interstitial N₂ in amorphous InGaZnO_x (In:Ga:Zn = 1:4:1), void-adjacent site where it sits as molecular N₂ in charge state 0, neither N bonded to a metal, EF at the CBM, relative to N₂ gas by DD-PBE0 (remark: a learned potential made the glass; not checked against measurements; without dispersion; one site in one model) => E_form, charge state 0 0.68 eV
rutile SnO₂(110) pre-fluorinated to 4.7 terminal and 4.7 bridging F per nm², with 6.2 HF per nm² subsequently adsorbed, 1.29 nm² surface cell by r²SCAN+rVV10 (remark: a rebuilt layer, which a real surface needn't reach; sensitive to the slab's thickness) => mean net Bader charge before modification, lifted surface O atoms bonded to 3 added H atoms -1.30 e, mean net Bader charge after modification, lifted surface O atoms bonded to 3 added H atoms -1.22 e